First-principles data

* In2AlP3 (100) surface (Imm2, #44), 8.1 Å thick layer: DFT (PBEsol) VBM depth below vacuum 5.43 eV
* SnGe2Te2Se (P1): SevenNet-l3i5 (machine-learned potential) Voigt–Reuss–Hill shear modulus 11.93 GPa, Young's modulus (Voigt–Reuss–Hill average) 31.59 GPa, largest normal-mode wavenumber at the simulation cell's Brillouin-zone center 175.7 cm-1, formation energy referenced to the Cm phases of SnGe2Te3 and SnGe2Se3 5.299 meV per atom, Poisson's ratio (Voigt–Reuss–Hill average) 0.324, aggregate compressional wave velocity VP 2.821 km/s
* rubidium hexafluoroarsenate(V) (RbAsF6) (R-3, #148), (11-20) surface, 11.7 Å thick layer: PET-MAD-S 1.6+D3(BJ) (machine-learned potential) E_surf 0.21 J/m2
* zinc blende aluminium arsenide (110) surface (F-43m, #216), 4.0 Å thick layer: DFT-LDA VBM depth below vacuum 5.84 eV; vs experiment: AlAs (F-43m): ionisation energy 6 eV